Calculated properties

formula  case  method  remark  ΔΔE_TS (covered − clean, each vs. gas phase) [eV]
reaction Ru(chd)(CO)3* → Ru(chd)(CO)2* + CO* on Al-terminated RuAl(100) precovered with 1.2 chd per nm²  1.61 nm² cell, chd: 1,3-cyclohexadiene  optB88-vdW//rev-vdW-DF2  the same calculation in rev-vdW-DF2 missed its lab check on clean surfaces' barriers; the saddle has no imaginary mode on a rigid slab; DFT didn't follow the whole path; it binds differently on the clean surface  0.44
reaction Al(CH3)2Cl* → Al(CH3)2* + Cl* on Al-terminated θ-CuAl2(001) precovered with 2.2 dmap per nm²  1.83 nm² cell, dmap: 1-dimethylamino-2-propoxide  RPBE//rev-vdW-DF2  the surface itself rearranges; getting through the layer probably has a higher barrier; it binds differently on the clean surface; the clean surface's cell may differ in width  0.80
H2(ads) → 2 H(ads) on Ru(0001) covered with 9.8 NH nm⁻²  surface cell area 1.02 nm²  optB88-vdW//rev-vdW-DF2  the same calculation in rev-vdW-DF2 missed its lab check on clean surfaces' barriers; the layer rearranges into a higher form than its reference, and a lower one may exist; getting through the layer probably has a higher barrier; it binds differently on the clean surface  0.53
reaction Rh(Me-amd)(CO)2* → Rh(CH3NC(CH3)NCH2)(CO)2* + H* on Rh(111) precovered with 1.9 Me-amd per nm²  1.57 nm² cell, Me-amd: N,N'-dimethylacetamidinate  RPBE//rev-vdW-DF2  it binds differently on the clean surface  1.76
SiH3N(CH3)2* → SiH2N(CH3)2* + H* on CoSi(100) (Co/Si-terminated) with 2.6 nm⁻² of preadsorbed acetylacetonate  1.56 nm² cell, acac: acetylacetonate  rev-vdW-DF2  this method missed its lab check on clean surfaces' barriers; it binds differently on the clean surface; the clean surface's cell may differ in width  1.75
the reaction WCl5* → WCl4* + Cl* on Si-terminated tetragonal WSi2(112) precovered with 6.4 Cl per nm²  1.24 nm² cell  optB88-vdW//rev-vdW-DF2  the same calculation in rev-vdW-DF2 missed its lab check on clean surfaces' barriers; the layer has a lower arrangement that the search missed; the saddle has no imaginary mode on a rigid slab; the surface itself rearranges; the layer rearranges into a lower form than its reference; may include a further rebuilding of the surface; it binds differently on the clean surface  3.10
the reaction MoO2(acac)2* → MoO(acac)2* + O* on Mo(321) precovered with 5.4 CH3 per nm²  1.67 nm² cell, acac: acetylacetonate  optB88-vdW//rev-vdW-DF2  the same calculation in rev-vdW-DF2 missed its lab check on clean surfaces' barriers; the barrier may be far too high, as the path may not begin at the reactant's lowest pose; the layer rearranges into a higher form than its reference, and a lower one may exist; the search may have missed a lower arrangement of the layer; the clean surface was searched harder than the layer; it binds differently on the clean surface  2.99
the reaction AlH(CH3)2* → AlH(CH3)* + CH3* on Al/Rh-terminated RhAl(110) precovered with 3.0 PF3 per nm²  1.01 nm² cell  r2SCAN+rVV10//rev-vdW-DF2  the same calculation in rev-vdW-DF2 missed its lab check on clean surfaces' barriers; the layer rearranges into a higher form than its reference, and a lower one may exist; the clean surface's value is doubtful  0.21
elementary step AlH(CH3)2* → AlH(CH3)* + CH3* over the Al termination of Al3Ti(110) in the presence of preadsorbed fluorine (15.0 atoms/nm²)  surface cell area 1.4 nm²  r2SCAN+rVV10//rev-vdW-DF2  the same calculation in rev-vdW-DF2 missed its lab check on clean surfaces' barriers; the layer has a lower arrangement that the search missed; the barrier may be too high, as the path starts above the reactants' lowest state; the saddle has no imaginary mode on a rigid slab; the surface itself rearranges; the layer rearranges into a higher form than its reference, and a lower one may exist; may include a further rebuilding of the surface; the saddle is mainly another motion than the bond's breaking; it binds differently on the clean surface; the clean surface's value is doubtful  2.17
reaction Co(tmeda)Cl2* → CoCl2* + tmeda* on Si-terminated CoSi2(111) precovered with 16.1 Si per nm²  1.49 nm² cell, tmeda: tetramethylethylenediamine  r2SCAN+rVV10//rev-vdW-DF2  the same calculation in rev-vdW-DF2 missed its lab check on clean surfaces' barriers; the clean surface was searched harder than the layer; only an estimate, as no saddle converged; a reactant or product has no intact minimum  -0.02
the reaction Si3H8* → SiH3SiHSiH3* + H* on Si-terminated IrSi(011) (axes b < a < c) precovered with 8.9 Cl per nm²  1.57 nm² cell  r2SCAN+rVV10//rev-vdW-DF2  the same calculation in rev-vdW-DF2 missed its lab check on clean surfaces' barriers; it binds differently on the clean surface; the clean surface's value is doubtful  0.98
reaction Ir(hfac)(CO)2* → Ir(CF3C(O)CC(CF3)O)(CO)2* + H* on Ir(211) precovered with 7.7 O per nm²  1.82 nm² cell, hfac: hexafluoroacetylacetonate  r2SCAN+rVV10//rev-vdW-DF2  the same calculation in rev-vdW-DF2 missed its lab check on clean surfaces' barriers; the barrier may be far too high, as the path may not begin at the reactant's lowest pose; it binds differently on the clean surface  3.92
Si3H8* dissociation to SiH3SiHSiH3* + H* on the (10-12) face of Si-terminated TaSi2 carrying 7.9 CH3O per nm²  surface cell area 1.53 nm²  rev-vdW-DF2  this method missed its lab check on clean surfaces' barriers; the layer has a lower arrangement that the search missed; the surface itself rearranges; counts from the reactant's rearranged layer; the top may be too high, as its layer is in a higher form than the reactant's; the search may have missed a lower arrangement of the layer; may include a further rebuilding of the surface; getting through the layer probably has a higher barrier; only an estimate, as no saddle converged; it binds differently on the clean surface; further bonds break past the saddle  1.98
elementary step MoO2Cl* → MoO2* + Cl* on the Si termination of Mo3Si(110) at 8.9 nm⁻² O precoverage  surface cell area 1.35 nm²  optB88-vdW//rev-vdW-DF2  the same calculation in rev-vdW-DF2 missed its lab check on clean surfaces' barriers; the layer has a lower arrangement that the search missed; the surface itself rearranges; the layer rearranges into a higher form than its reference, and a lower one may exist  0.48
the reaction Ti(C6H6)2* → Ti(C6H6)* + C6H6* on Si-terminated C54-TiSi2(111) precovered with 3.9 N(CH3)2 per nm²  1.82 nm² cell  rev-vdW-DF2  this method missed its lab check on clean surfaces' barriers; the barrier may be too high, as the path starts above the reactants' lowest state; the layer rearranges into a higher form than its reference, and a lower one may exist; the search may have missed a lower arrangement of the layer; DFT didn't follow the whole path; it binds differently on the clean surface; the clean surface's value is doubtful  1.85
reaction AlI3* → AlI2* + I* on Al-terminated γ-TiAl(110) precovered with 3.7 CH3CH(CH3)O per nm²  surface cell area 1.37 nm²  r2SCAN+rVV10//rev-vdW-DF2  the same calculation in rev-vdW-DF2 missed its lab check on clean surfaces' barriers; the saddle has no imaginary mode on a rigid slab; the layer rearranges into a higher form than its reference, and a lower one may exist; the search may have missed a lower arrangement of the layer; the barrier may be too low, as DFT didn't follow the whole path; an earlier saddle may be higher; the slab's lower magnetic state isn't used; the clean surface's value is doubtful  1.68